HSE06 (relaxed in HSE06) run on H at an O vacancy site in amorphous Sn Zn oxide with Sn and Zn in the atomic ratio 1:1, mean across sites (remark: a learned potential made the glass; not checked against measurements; only 4 of 12 sites gave a value) finished: minimum single-hop migration barrier of H among metal sites, q = +1 = 1.16 eV
HSE06 (relaxed in HSE06) run on O interstitial defect in amorphous InGaZnO4, cooling rate = 270 K/ps, mean across sites (remark: a learned potential made the glass; not checked against measurements; it may sooner change its charge at some sites; a lower hop is often missed) finished: lowest single-hop barrier (charge -2, the spare oxide ion moves on) = 0.79 eV
DD-PBE0 run on Cl_i defect in amorphous In-Ga-Zn oxide, cation ratio In:Ga:Zn = 3:2:1, mean across sites (remark: a learned potential made the glass; not checked against measurements; a lower hop is often missed; one hop doesn't show how mobile it is) finished: smallest single-hop migration energy barrier for Cl at charge -1 = 1.32 eV